First-principles data

Crystal; Symmetry; Case; Method; Remark; Result
Si; No. 227; Si-site Bi impurity at the 90-degree Shockley partial dislocation, Burgers vector 1/6⟨112⟩, line along ⟨110⟩, glide plane (111), core structure: glide set, with the single-period reconstruction, one defect per 15.4 Å of line; r²SCAN; not checked against measurements; +1/0 charge-state transition energy at the dislocation core, referenced to the bulk valence band edge 0.55 eV
an extra Zn atom in hydrogenated amorphous silicon, with 10% H; -; charge 0, mean over cells; HSE06 on r2SCAN geometries; "not checked against measurements; a learned potential made the glass; a saddle is unconfirmed; a lower path may be missing; may be too low, as a lower state was found"; barrier for 10 Å migration out of its deepest site 2.02 eV
unpassivated germanium (100) in the p(2×2) tilted-dimer structure; -; "Cl atom (bonded to Ge of the surface) of the adsorbed product of the step SiCl3* → SiCl2* + Cl* (earlier: Si2Cl6 dissociates at its bond to SiCl3; SiCl3 = trichlorosilyl), surface coverage 0.78 nm⁻²"; r2SCAN+rVV10; the product may have lower forms; "Cl–Ge(surf) bond length 2.19 Å; vertical distance above the highest heavy atom of the adsorbate-free surface 1.6 Å"
zinc-blende InP; F-43m; Nb on In's site, net spin 0 μB at charge +2 and 1 μB at charge +1; DD-r2SCAN; -; "ε(+2/+1) − Ev 0.29 eV; Ec − ε(+2/+1) 1.18 eV"
zinc-blende ZnS; No. 216; Vac(Zn)-mediated Li(Zn) diffusion, path: the lowest for long-range travel, charge -3; r²SCAN; "the pair may not be bound; not checked against measurements"; "lowest eigenvalue of the saddle-point elastic dipole tensor relative to the orientation-averaged ground state (positive for lattice expansion) -3.8 eV; intermediate principal value of the saddle-point elastic dipole tensor relative to the orientation-averaged ground state (positive = expansive) -1.0 eV; highest principal value of the activation elastic dipole tensor (saddle point minus orientation-averaged ground state, positive for expansion) 2.6 eV"
VSi₂; No. 180; bound P–vacancy pair, with the vacancy on the Si site,, P coordinated by 5 V and 9 Si, vacancy formation energy included, P referenced to P2 gas and removed Si to elemental Si; RPBE on rescaled r2SCAN geometries; not checked against measurements; "heat of solution without zero-point correction -0.68 eV; ZPE-corrected solution energy (ZPE from r2SCAN) -0.65 eV"
rhombohedral LaAlO₃; -; Sn(Al) center, ground-state structure at each charge state q; HSE06; "rough, as the host's stress is far from linear; not checked against measurements"; "lowest eigenvalue of the elastic dipole tensor in charge state +1, with the Fermi level at the VBM (positive for lattice expansion) 15.3 eV; intermediate principal value of the elastic dipole tensor (positive = expansive) for charge state +1, Fermi level at the VBM 17.6 eV; largest principal elastic dipole component, q = +1, Fermi level referenced to and set at the VBM (positive sign for lattice dilation) 17.6 eV"
β-Si₃N₄(0001) slab with 6.0 OH and 6.0 NH surface sites per nm²; -; reaction O-H* + WF6 → O-WF5* + HF (first ligand exchange), in-plane supercell area of 1.50 nm²; transition-state theory on r2SCAN+rVV10; "this method missed its lab check on barriers; a lower path may exist; other bonds change too"; "log_10 k(100 °C) for barrier crossing by the adsorbed reactant (k in s⁻¹) -1.1; log_10 k(200 °C) for barrier crossing by the adsorbed reactant (k in s⁻¹) 1.9; log_10 k(300 °C) for barrier crossing by the adsorbed reactant (k in s⁻¹) 3.8; log_10 k(400 °C) for barrier crossing by the adsorbed reactant (k in s⁻¹) 5.2"
HfZrO4; Pc; Ga on Hf's site next to a vacancy of O, polar orthorhombic phase, Hf and Zr in alternate (001) planes, charge -2, spin 1/2, on the O site with 2 Hf and 1 Zr at a mean 2.11 Å, about C1 symmetry, nucleus: Zr with 7 O at 2.04 to 2.25 Å, 3.52 Å from the atom with the most spin; r2SCAN on HSE06 geometries; "hardly checked against measurements for such a metal; the orbital term is left out, and may be large; the isotropic part lacks core polarization; in a test radical the isotropic part was over 25% off the all-electron value"; anisotropic component (A∥ − A_iso)/2 of the ⁹¹Zr hyperfine tensor -0.78 MHz
TiN/o-Hf₀.₅Zr₀.₅O₂/TiN stack in short circuit ((001)-oriented Pca2_1 film, Ti-terminated (111) electrodes); -; 8 cation planes thick, ordered alloy, rock-salt TiN strained to fit the film, abrupt single-domain model, polarization counted from cubic fluorite, with W in place of all the outermost cations and 1 O added for each outermost cation at its top interface; RPBE on r2SCAN+rVV10 geometries; "not checked against measurements; sensitive to spin"; polarisation-induced change in mean electron barrier Δφn (both interfaces, up state minus down state) 0.37 eV
SiCl₃N(CH₃)₂(a) → SiCl₂N(CH₃)₂(a) + Cl(a) on the Si-terminated (110) face of Mo₅Si₃; -; -; rev-vdW-DF2; not checked against measurements; energy change of the surface reaction, each species adsorbed on its own -1.64 eV
layered hexagonal (held flat) AlN with In on 16.7% of the cation sites and Y on 16.7% of the cation sites; -; stress-free, one quasi-random Al32In8Y8N48 cell; HSE06 on r2SCAN+rVV10 geometries; not checked against measurements; E − Ewz 257.5 meV per formula unit